Calculated properties

Calculations on a (11-20)-oriented ZrMoN2 surface (space group P-6m2) (t_film = 7.5 Å) with PBE yield a surface energy γ of 1.5 J m-2.